{"compound": "amorphous In-Ga-Zn oxide (In:Ga:Zn = 5:1:6)", "system": "Zn atom (bonded to 4 O and 1 H; to 5 O without the defect; 1.90 Å from the defect) at an O vacancy holding one H (charge +1; as H on metal; the missing O was bonded to 2 In and 2 Zn; nearest metals Zn at 2.0 Å, In at 2.3 Å, Zn at 2.4 Å, In at 2.5 Å and Zn at 2.9 Å)", "method": "r2SCAN", "remark": "such values missed their lab check; a learned potential made the glass", "⁶⁷Zn NMR quadrupolar coupling parameter C_Q [MHz]": 21.3, "quadrupolar asymmetry parameter ηQ": 0.48}
{"compound": "N1 Ta1", "space_group": "#225", "system": "random distribution of H on the N sublattice, c = 12.0/100 per lattice site, or 24% relative to N sites only", "method": "r²SCAN on PBEsol geometries", "remark": "the perfect host distorts too", "g(EF), electronic density of states per atom at the Fermi level [states/(eV atom)]": 0.27}
{"compound": "Si2 Ti1", "space_group": "#70", "system": "freestanding 0.64 nm thick membrane with (001) surface orientation, made, a < b < c, 3 atomic layers thick, ordered N adlayer on the top surface at 5.1 atoms/nm²", "method": "PBEsol on rescaled r²SCAN geometries", "remark": "not checked against measurements", "E_ads per N atom (vs. ½ N2, negative = exothermic, ZPE excluded) [eV]": -1.57}
{"compound": "aqueous conversion of [Fe(CH2O2)(OH)(H2O)4]²⁺ (octahedral, sextet, ligand bound by 1 carboxyl O, protonated at carboxyl O) to [Fe(CHO2)(H2O)5]²⁺ (octahedral, sextet, ligand bound by 1 carboxyl O)", "system": "balanced by liquid water; ligand, in any protonation state: formate", "method": "PBE0-D3(BJ)/SMD//B3LYP-D4 with no outer waters", "remark": "not checked against measurements", "ΔG⦵ at 25 °C [kJ/mol]": -3.6}
{"compound": "tetragonal (P42/nmc) Hf0.5Zr0.5O2 doped with 6.25 at.% Si (cation basis)", "system": "+2% biaxial strain relative to the polar phase's (001) plane, lowest-energy orientation for this phase, one Hf15Zr15Si2O64 SQS cell", "method": "r²SCAN+rVV10", "remark": "this method missed its lab check; the tetragonal cell is distorted, and is tetragonal only on average", "orientationally averaged static dielectric constant, clamped cell": 24.9, "zero-frequency out-of-plane permittivity, strain-clamped, with in-plane fourfold axis": 28.8, "lowest eigenvalue of the clamped static dielectric tensor": 18.7, "ε2^S (static, ε1^S ≤ ε2^S ≤ ε3^S, principal values)": 25.2, "maximum principal static dielectric constant, strain-clamped": 30.9}
{"compound": "a-InGaZnO4 (6.9 OH/nm²)", "system": "F atom (bonded to W; accepting an H bond from O; one of 4 alike) of intact adsorbed WF6, adsorbate coverage of 0.86 per nm²", "method": "HSE06 ΔSCF on r²SCAN+rVV10 geometries", "remark": "its lab check passed, but had no case like this; one small patch, and a learned potential made the glass; the surface is metastable, as it has a lower form; a bond of the surface opens", "EB(F 1s) (adsorbate-free surface E_vac = 0, calibrated to one experimental line) [eV]": 689.92}
{"compound": "the reaction MoO2I2* + BH2* → MoO2I* + BH2I* on Mo(110)", "method": "r²SCAN+rVV10//rev-vdW-DF2", "remark": "the same calculation in rev-vdW-DF2 missed its lab check; no saddle, and the path may rise further; a reactant or product has no intact minimum", "maximum energy along the proposed reaction path, relative to the separately adsorbed reactants [eV]": 1.68}
{"compound": "the gas-phase ion-pair formation e⁻ + MoMe → Mo⁺ + CH3⁻ + e⁻", "method": "PBE0-D3(BJ)//ωB97X-D3(BJ)", "remark": "not checked against measurements", "thermodynamic threshold energy at 0 K [eV]": 9.31}